Li<sub>2</sub>NbBiO<sub>6</sub> [R3], Zr<sub>Bi</sub> defect, substitution level 1/4 / PBE+U (remark: doubtful) / total spin moment m<sub>s</sub> of the cell: 0.999 μ_B
GeAsSe, Ga substituting for Ge (site 1 of 2) in a sheet, 25% Ga / DFT (PBE) (remark: doubtful: the moment doesn't fit the electron count, so bands are partly filled on this k-mesh) / total spin moment m<sub>s</sub> of the cell: 0.521 μ_B / largest atomic spin magnetic moment: 0.050 μ_B
Pb2F2ClBr [P4mm], neutral F vacancy, 24-atom cell / DFT (PBEsol) / total spin moment m<sub>s</sub> of the cell: 1 μ_B / largest atomic spin magnetic moment: 0.036 μ_B
CdI2-type magnesium bromide, S<sub>Br</sub> defect, -0.5% biaxial strain in the (0001) plane, 1/18 doping / DFT (LDA) / total spin moment m<sub>s</sub> of the cell: 0.999 μ_B / largest atomic spin magnetic moment: 0.414 μ_B
GeSc<sub>2</sub>Te<sub>4</sub>, Sb<sub>Ge</sub> defect in a sheet, substitution level 1/4 / DFT (PBEsol) (remark: doubtful: the moment doesn't fit the electron count, so bands are partly filled on this k-mesh) / total spin moment m<sub>s</sub> of the cell: 0.770 μ_B / largest atomic spin magnetic moment: 0.055 μ_B
TiAl<sub>3</sub>O<sub>6</sub> [R3], neutral V<sub>Al</sub> defect (site 3 of 3), cell size N<sub>atoms</sub> = 40 / rVV10 / total spin moment m<sub>s</sub> of the cell: 1 μ_B / largest atomic spin magnetic moment: 0.422 μ_B
ordered Sn<sub>0.5</sub>Ge<sub>1.5</sub>SiN<sub>4</sub> [Pm], neutral V<sub>N</sub> defect (site 1 of 8), cell size N<sub>atoms</sub> = 28 / DFT (r2SCAN) / total spin moment m<sub>s</sub> of the cell: 0.958 μ_B / largest atomic spin magnetic moment: 0.175 μ_B
Cu4O3 [I41/amd], neutral Cu vacancy (2-fold site), 28-atom cell / DFT (r2SCAN) (remark: doubtful) / total spin moment m<sub>s</sub> of the cell: 6.134 μ_B
ZrO2 [P-3m1], N substituting for O, 16.7% N / PBE+D3(BJ) / total spin moment m<sub>s</sub> of the cell: 1 μ_B / largest atomic spin magnetic moment: 0.498 μ_B
germanium nitride [I-43d], neutral V<sub>N</sub> defect, cell size N<sub>atoms</sub> = 28 / DFT (r2SCAN) / total spin moment m<sub>s</sub> of the cell: 1 μ_B / largest atomic spin magnetic moment: 0.129 μ_B
stishovite (SiO2) [P42/mnm], neutral Si vacancy, 24-atom cell / DFT (PBE) (remark: doubtful: the moment doesn't fit the electron count, so bands are partly filled on this k-mesh) / total spin moment m<sub>s</sub> of the cell: 3.412 μ_B / largest atomic spin magnetic moment: 0.526 μ_B
3C-silicon carbide [F-43m], Bi<sub>Si</sub> defect, substitution level 1/27 / DFT (r2SCAN) (remark: doubtful) / total spin moment m<sub>s</sub> of the cell: 0.298 μ_B / largest atomic spin magnetic moment: 0.004 μ_B
GeSb<sub>2</sub>S<sub>4</sub>, neutral S<sub>Sb</sub> defect (site 2 of 2) in a sheet, cell size N<sub>atoms</sub> = 28 / DFT (LDA) (remark: doubtful) / total spin moment m<sub>s</sub> of the cell: 0.000 μ_B / largest atomic spin magnetic moment: 0.000 μ_B
ordered ZnSe<sub>0.5</sub>S<sub>0.5</sub> [P3m1], Al<sub>Zn</sub> defect (next to 3 S and 1 Se), substitution level 1/16 / DFT (PBEsol) (remark: doubtful) / total spin moment m<sub>s</sub> of the cell: 0.127 μ_B / largest atomic spin magnetic moment: 0.012 μ_B
MnS [R-3m], neutral S vacancy, 28-atom cell / DFT (PBE) / total spin moment m<sub>s</sub> of the cell: 0.000 μ_B / largest atomic spin magnetic moment: 4.101 μ_B
Al<sub>6</sub>PAs<sub>5</sub> [P3m1], neutral V<sub>As</sub> defect (site 1 of 5), cell size N<sub>atoms</sub> = 36 / PBE+D3 / total spin moment m<sub>s</sub> of the cell: 1 μ_B / largest atomic spin magnetic moment: 0.227 μ_B
barium titanate [Amm2], neutral V<sub>Ti</sub> defect, (001)-oriented, in-plane biaxial strain of -1.6%, supercell size 30 atoms / RPBE / total spin moment m<sub>s</sub> of the cell: 3.985 μ_B / largest atomic spin magnetic moment: 0.393 μ_B
alpha-quartz GeO2 [P3121], neutral Ge vacancy, 27-atom cell / DFT (PBE) / total spin moment m<sub>s</sub> of the cell: 4 μ_B
ordered Sc<sub>2</sub>S<sub>0.5</sub>Se<sub>1.5</sub>Te, As<sub>Te</sub> defect in a sheet, substitution level 1/4 / DFT (PBE) (remark: doubtful) / total spin moment m<sub>s</sub> of the cell: 0.109 μ_B / largest atomic spin magnetic moment: 0.018 μ_B
GaSe [P-6m2], neutral Ga-on-Se antisite (site 1 of 2), 32-atom cell / optB86b-vdW (remark: doubtful: the moment doesn't fit the electron count, so bands are partly filled on this k-mesh) / total spin moment m<sub>s</sub> of the cell: 0.556 μ_B / largest atomic spin magnetic moment: 0.110 μ_B
Li<sub>2</sub>MgMn<sub>3</sub>O<sub>8</sub> [R-3m], neutral V<sub>O</sub> defect (next to 1 Li and 3 Mn), cell size N<sub>atoms</sub> = 28 / WC / total spin moment m<sub>s</sub> of the cell: 18 μ_B / largest atomic spin magnetic moment: 2.427 μ_B
GaAl<sub>2</sub>Sb<sub>3</sub> [P3m1], Si<sub>Ga</sub> defect (site 1 of 2), substitution level 1/6 / revTPSS (remark: doubtful) / total spin moment m<sub>s</sub> of the cell: 0.342 μ_B / largest atomic spin magnetic moment: 0.037 μ_B
ordered MoS<sub>1.5</sub>Se<sub>0.5</sub> [P3m1], neutral V<sub>Mo</sub> defect (next to 6 S), cell size N<sub>atoms</sub> = 24 / revTPSS / total spin moment m<sub>s</sub> of the cell: 1.935 μ_B / largest atomic spin magnetic moment: 0.254 μ_B
nickel oxide [R-3m], Fe<sub>Ni</sub> defect, substitution level 1/14 / WC (remark: doubtful: the moment doesn't fit the electron count, so bands are partly filled on this k-mesh) / total spin moment m<sub>s</sub> of the cell: 2.24 μ_B / largest atomic spin magnetic moment: 3.415 μ_B
C15 TaCo<sub>2</sub>, Mo<sub>Ta</sub> defect, with 25% molybdenum / DFT (r2SCAN) (remark: doubtful) / total spin moment m<sub>s</sub> of the cell: 13.28 μ_B
Sc<sub>2</sub>AlN<sub>3</sub> [P-3m1], neutral V<sub>Al</sub> defect, cell size N<sub>atoms</sub> = 24 / DFT (LDA) (remark: doubtful) / total spin moment m<sub>s</sub> of the cell: 0.333 μ_B / largest atomic spin magnetic moment: 0.056 μ_B
ordered W<sub>0.5</sub>Mo<sub>0.5</sub>Te<sub>2</sub> [P-6m2], In<sub>Mo</sub> defect, substitution level 1/4 / DFT (PBE) (remark: doubtful) / total spin moment m<sub>s</sub> of the cell: 0.333 μ_B / largest atomic spin magnetic moment: 0.164 μ_B
ordered AlSb<sub>0.25</sub>P<sub>0.25</sub>As<sub>0.5</sub> [Pm], neutral V<sub>P</sub> defect, cell size N<sub>atoms</sub> = 32 / vdW-DF-C09 (remark: doubtful: the moment doesn't fit the electron count, so bands are partly filled on this k-mesh) / total spin moment m<sub>s</sub> of the cell: 0.851 μ_B / largest atomic spin magnetic moment: 0.188 μ_B
silver chromium diselenide [R3m], S<sub>Se</sub> defect (6-fold site), substitution level 1/14 / DFT (PBE) / total spin moment m<sub>s</sub> of the cell: 21 μ_B / largest atomic spin magnetic moment: 2.990 μ_B
ordered W<sub>0.5</sub>Mo<sub>0.5</sub>SeS [P3m1], Bi<sub>S</sub> defect (site 2 of 4), substitution level 1/12 / DFT (PBE) (remark: doubtful) / total spin moment m<sub>s</sub> of the cell: 0.394 μ_B / largest atomic spin magnetic moment: 0.097 μ_B
ordered Pb<sub>3</sub>ZnS<sub>1.5</sub>Se<sub>2.5</sub> [Pm], neutral Pb<sub>S</sub> defect (next to 3 Pb), cell size N<sub>atoms</sub> = 32 / vdW-DF-cx (remark: doubtful: the moment doesn't fit the electron count, so bands are partly filled on this k-mesh) / total spin moment m<sub>s</sub> of the cell: 1.682 μ_B / largest atomic spin magnetic moment: 0.554 μ_B
Sr<sub>2</sub>TiSnO<sub>6</sub> [I4/m], neutral V<sub>Sr</sub> defect, cell size N<sub>atoms</sub> = 30 / DFT (PBEsol) (remark: doubtful: the moment doesn't fit the electron count, so bands are partly filled on this k-mesh) / total spin moment m<sub>s</sub> of the cell: 0.749 μ_B / largest atomic spin magnetic moment: 0.060 μ_B